First-principles data

At the r2SCAN meta-GGA level, Mn₆C₃Sb₂ (#84) shows a G-modulus of 46 GPa and a Young's modulus (Y) of 122 GPa.
At the DD-RSH-CAM with spin-orbit coupling level, Zn₃Al₂Sn₃N₈ (#7) shows a calculated DD-RSH-CAM minimum direct gap minus fundamental gap of 0.00 eV.
At the HSE06 hybrid DFT level, GdGe15Te31I (P1) shows a calculated band gap E_g of 0.86 eV.
According to a learned potential, on slabs that it relaxed and DFT didn't, GdSc₃S₆ (#176) has an average surface energy of the equilibrium crystal shape from slabs relaxed with a machine-learned potential rather than DFT of 0.89 J/m2, a Wulff area fraction of the main facet family from slabs relaxed with a machine-learning potential but not with DFT of 46 %, a flatness of the equilibrium crystal shape from slabs relaxed with a machine-learning potential rather than DFT of 1, an equilibrium crystal shape (ECS) elongation from MLFF-relaxed slabs without DFT relaxation of 1.01 and a sphericity of the equilibrium crystal shape from slabs relaxed with a machine-learning potential rather than DFT of 0.96.
At the r²SCAN+rVV10 level, Rb₄Ag₁₃ (#166) shows a G-modulus of 14 GPa and a Young's modulus (Y) of 37 GPa.
At the r2SCAN meta-GGA level, Bi₂Sb₃As₃O₁₂ (#7) shows a ρ_calc of 5.92 g/cm3, an energy relative to the most stable decomposition products of 15 meV per atom and a crystal binding energy relative to isolated atoms of 4.09 eV atom⁻¹.
According to optB88-vdW, Mg₂CuSi (#194) has a total magnetic moment per atom of 0.00 Bohr magnetons per atom.
According to r2SCAN meta-GGA, a (001) slab of Fr₂Pd₃Se₄ (#69) has an E_vac − E_VBM of 3.51 eV.
According to r2SCAN meta-GGA, AlRhF6 (R-3) has a ρ_calc of 4.56 g/cm3, an energy relative to the most stable decomposition products of 40 meV per atom and a crystal binding energy relative to isolated atoms of 4.59 eV atom⁻¹.
At the r2SCAN meta-GGA level, Cu5AlS4 (I-4) shows an average volume per atom of 20.1 Å3/atom.
At the r²SCAN+rVV10 level, IrSb₂ (#205) shows a ρ_calc of 10.92 g/cm3, an energy relative to the most stable decomposition products of 155 meV per atom, a crystal binding energy relative to isolated atoms of 4.67 eV atom⁻¹ and a total DOS at the Fermi energy of 0.83 per eV per atom. In the lab, IrSb2 (arsenopyrite, P21/c) shows a density of 11.17 g/cm³ (298 K).
According to BEEF-vdW, CoNiBeSi (#216) (remark: the magnetic order is undecided) has a total magnetic moment per atom of 0.21 Bohr magnetons per atom.